DFT results

| Compound | Symmetry | System | Functional | Result |
|---|---|---|---|---|
| In5P2As2Sb | Imm2 | +3% biaxial strain in the (001) plane | DFT-PBE | E_strain 10.78 meV per atom; mean in-plane stress (negative in compression) 1.899 GPa |
| HInO2 | Pmn21 | +3% uniaxial strain along [001] | PET-OMat-S (machine-learned potential) | E_strain 4.232 meV per atom; axial stress under uniaxial loading (tensile positive) 4.323 GPa |
| alpha-Zn3P2 | P42/nmc | -1% uniaxial strain along [110] | MACE-MPA-0+D3(BJ) (machine-learned potential) | E_strain 0.316 meV per atom; axial stress under uniaxial loading (tensile positive) -0.562 GPa |
| GeSiS4 | I-4 | +1.5% uniaxial strain along [001] | DFT-PBE | E_strain 0.360 meV per atom; axial stress under uniaxial loading (tensile positive) 0.311 GPa |
| pyrochlore La2Ti2O7 | - | biaxially strained by +1% in the (001) plane | DFT-PBEsol | E_strain 2.403 meV per atom; mean in-plane stress (negative in compression) 3.066 GPa |
| ordered Sn0.5Si0.5O2 | Cmmm | (010)-plane biaxial strain: +2.4%, cell clamped out of plane | revTPSS | E_strain 22.96 meV per atom; mean in-plane stress (negative in compression) 15.60 GPa |
| ordered W0.5Mo0.5S1.5Te0.5 | P3m1 | biaxially strained by -3% in the (0001) plane | PBE+D3(BJ) | E_strain 29.78 meV per atom; mean in-plane stress (negative in compression) -8.737 GPa |
| Ga4P3Sb | Amm2 | +1.5% uniaxial strain along [100], other dimensions held | GFN1-xTB (tight binding) | E_strain 1.896 meV per atom; axial stress under uniaxial loading (tensile positive) 1.662 GPa |